Computed values

compound  symmetry  functional  result
rhombohedral CsY₃Zn₄Te₂  No. 160  DFT-r2SCAN  volume per atom 27.8 Å^3/atom
triclinic Y₆PtBr₁₀  No. 2  r²SCAN+rVV10  total magnetic moment per atom 0.00 μB per atom